DFT results

With PBEsol on r²SCAN+rVV10 geometries, we obtain for a wurtzite Al0.67Sc0.33N(0001) thin-film capacitor with its top and bottom Mo(110) electrodes shorted together (8 cation planes thick, ordered alloy with zigzag chains of the rarer cation, bcc Mo strained to fit the film, abrupt single-domain model, with 1/3 N removed for each outermost cation at its top interface) (remark: not checked against measurements; such voltages were far off in lab checks, mostly with the wrong sign) a built-in voltage Vbi (top minus bottom electron barrier, D = 0) of -0.31 V. With LDA on r²SCAN+rVV10 geometries, we obtain for a shorted capacitor of polar (Pca21) Hf0.5Zr0.5O2 (111) between Pt(111) electrodes (6 cation planes thick, ordered alloy, fcc Pt strained to fit the film, abrupt single-domain model, polarization counted from cubic fluorite, with 1 O removed for each outermost cation at its top interface) (remark: not checked against measurements; an electrode reconstructed; such voltages were far off in lab checks, mostly with the wrong sign) a built-in voltage Vbi (top minus bottom electron barrier, D = 0) of -0.81 V. With r²SCAN+rVV10, we obtain for (001)-oriented polar orthorhombic ZrO2 (space group Pca2_1) between short-circuited (110)-oriented tungsten electrodes (8 cation planes thick, bcc W strained to fit the film, abrupt single-domain model, polarization counted from cubic fluorite, with 1/2 H added for each outermost cation at its top interface) (remark: not checked against measurements; such voltages were far off in lab checks, mostly with the wrong sign) a built-in voltage Vbi (top minus bottom electron barrier, D = 0) of -0.10 V. With PBEsol on r²SCAN+rVV10 geometries, we obtain for (001)-oriented polar orthorhombic Hf0.5Zr0.5O2 (space group Pca2_1) between short-circuited (110)-oriented molybdenum electrodes (8 cation planes thick, ordered alloy, bcc Mo strained to fit the film, abrupt single-domain model, polarization counted from cubic fluorite, with 1/2 O removed and 1/2 F added for each outermost cation at its top interface) (remark: not checked against measurements; such voltages were far off in lab checks, mostly with the wrong sign) a built-in voltage Vbi (top minus bottom electron barrier, D = 0) of 0.01 V. Calculations on a shorted metal-ferroelectric-metal structure of Pca2_1 HfO2(001) with Ti-terminated TiN(111) as top and bottom electrodes (8 cation planes thick, rock-salt TiN strained to fit the film, abrupt single-domain model, polarization counted from cubic fluorite, with 1 O added for each outermost cation at its top interface) with RPBE on r²SCAN+rVV10 geometries (remark: not checked against measurements; such voltages were far off in lab checks, mostly with the wrong sign) yield a built-in voltage Vbi (top minus bottom electron barrier, D = 0) of 0.00 V.